Calculated properties

Q: What does r²SCAN give for Ni0.65Zn0.35 glass (remark: a learned potential made the glass; some cells are partly ordered)?
A: The harmonic c_V at 500 K is 0.398 J/(g K) and the harmonic c_V at 600 K is 0.401 J/(g K).

Q: What does r2SCAN+rVV10 give for Zn0.46Mg0.28Hf0.21In0.05O1.235 glass (remark: a learned potential made the glass)?
A: The harmonic c_V at 100 K is 0.188 J/(g K), the harmonic c_V at 150 K is 0.279 J/(g K), the harmonic c_V at 200 K is 0.348 J/(g K), the harmonic c_V at 250 K is 0.399 J/(g K), the harmonic c_V at 300 K is 0.436 J/(g K) and the harmonic c_V at 400 K is 0.481 J/(g K).

Q: What does r2SCAN+rVV10 give for HfScAlOxNy glass (Hf:Sc:Al = 67:28:5, O:N = 50:50) (remark: a learned potential made the glass)?
A: The harmonic c_V at 500 K is 0.353 J/(g K) and the harmonic c_V at 600 K is 0.365 J/(g K).

Q: What does r²SCAN give for Co0.73Nb0.16Fe0.06Si0.05 glass (remark: a learned potential made the glass; some cells are partly ordered)?
A: The harmonic c_V at 100 K is 0.222 J/(g K), the harmonic c_V at 150 K is 0.297 J/(g K), the harmonic c_V at 200 K is 0.335 J/(g K), the harmonic c_V at 250 K is 0.355 J/(g K), the harmonic c_V at 300 K is 0.367 J/(g K) and the harmonic c_V at 400 K is 0.380 J/(g K).